Computed values

| formula | space group | case | functional | substitution energy E_sub [eV] |
|---|---|---|---|---|
| ordered Sn0.25Si0.25Ge0.5 | P-4m2 | C(Ge) (next to 4 Si), site fraction 1/16 | GAM | 2.97 |